Computed values

| crystal | symmetry | theory | remark | result |
|---|---|---|---|---|
| BaMgF2 | R-3m | r2SCAN | - | density 3.543 g/cm³; mean distance to the nearest neighbour 2.159 Å; lattice constant a 4.304 Å; lattice constant c 17.49 Å; mean distance from the Mg site to its 2 nearest neighbours 1.995 Å |
| lithium vanadium sulfide (LiVS₃) | P1, triclinic | PBEsol | doubtful: it relaxed to a cell whose proportions differ from the given one's by over 8% | volume 21.1 Å³ per atom |